Calculated properties

crystal & symmetry & case & theory & remark & theoretical E_g [eV] & expt. \\
\hline
HfTaSe2Te2 & Cm & atomically thin sheet, 1 layer thick & HSE03 & - & 0.00 & - \\
Mn3Ga & P63/mmc & (10-10) surface, 4.4 Å film & PBEsol+DMFT & not the ground state & 0.00 & bulk Mn3Ga (tetragonal DO22, I4/mmm): band gap = 0 eV (a metal, no gap) \\
SrIrSi & P2_13 & (001) facet, 12.9 Å slab & HSEsol & - & 0.00 & - \\
Zr4N5 & I4/m & (100) facet, 3.6 Å slab & HSE06 hybrid DFT & - & 0.00 & - \\
ordered ZnGeSb1.5P0.5 & C2 & - & HSE06 hybrid DFT & - & 0.81 & - \\
Y2RhSn & P2_1/m & (100) facet, 17.4 Å slab & DFT-LDA & - & 0.00 & - \\
NbCo & Pnma & (001) surface, 7.5 Å film & HSE06 hybrid DFT & - & 0.00 & - \\
La2AlSi & P2_1/m & (100) facet, 5.8 Å slab & r2SCAN+D4 & - & 0.00 & - \\
ScPtIn2 & I4/mmm & (100) surface, 4.5 Å film & HSE06 hybrid DFT & - & 0.00 & - \\
Fe6Cr2MoMn3 & Immm & - & AM05 & - & 0.00 & - \\
In3Ga3SSe5 & Cm & atomically thin sheet, 2L & HSE06+D3 & - & 2.11 & - \\
ScCoGe & P-62m & (10-10) facet, 16.5 Å slab & HSE12s & - & 0.00 & - \\
Sc3HfZr2Ir6 & Cmmm & - & M11-L & - & 0.00 & - \\
InGa5TeSe2S3 & Cm & - & rMS-RPBEl & - & 1.32 & - \\
Nb8Ru & I4/mmm & (101) facet, 6.1 Å slab & HSE06 hybrid DFT & - & 0.00 & - \\
SrLaAu3 & Cmcm & (001) facet, 4.6 Å slab & r2SCAN meta-GGA & - & 0.00 & - \\